Computed values

MACE-MPA-0+D3(BJ) (machine-learned potential) predicts that ZnScGaSe2STe [#1] has a bulk modulus B0 of 35 GPa.
PET-OMat-S (machine-learned potential) predicts that TiTa4Mo [#12] has a bulk modulus B0 of 178 GPa.
rVV10 gives TiP2O6F2 [#147] a bulk modulus B0 of 30 GPa.
SevenNet-0 (machine-learned potential) gives Y2Ir2Ga [Immm] a bulk modulus B0 of 126 GPa.